DFT results

When a substitutional fluorine impurity (F_O) in low-density (4.75 g cm⁻³) amorphous InGaZnO4 (on the oxygen site formerly bound to gallium at 1.88 Å, zinc at 2.01 Å and indium at 2.26 and 2.45 Å) is calculated with HISS (remark: a learned potential made the glass; not checked against measurements; one site in one model), the reaction energy for filling the oxygen vacancy with ½F2 (charge state 0 → +1, Fermi level at the CBM, negative if favorable) is -4.79 eV and the reaction energy for filling the oxygen vacancy with ½F2 (charge state +2 → +1, Fermi level at the CBM, negative if favorable) is -5.57 eV.